Computed values

1. orthorhombic Y₂Au₃Ga (Pmm2): r²SCAN enthalpy of formation -0.88 eV/atom
2. monoclinic C₂₄H₂₂Cl₆N₆O₄Zn (C2): r2SCAN+rVV10 average Bader volume of Zn 12.4 Å3, average Bader volume of C 9.1 Å3, average Bader volume of O 13.2 Å3, average Bader volume of N 13.3 Å3, average Bader volume of H 6.1 Å3, average Bader volume of Cl 30.5 Å3
3. monoclinic RbYP₄O₁₂ (P2₁/c): r²SCAN average volume per atom 13.4 Å³/atom
4. orthorhombic SrCuScSe₃ (Pnma): r²SCAN density-of-states mass of conduction electrons 1.2 m_0, 300 K effective density of conduction-band states NC 3.1e+19 cm^-3, energy separation between the two lowest conduction bands 0.00 eV, hole mass 0.80 m_0, hole density-of-states effective mass 1.1 m_0, effective DOS Nv (T = 300 K) 2.9e+19 cm^-3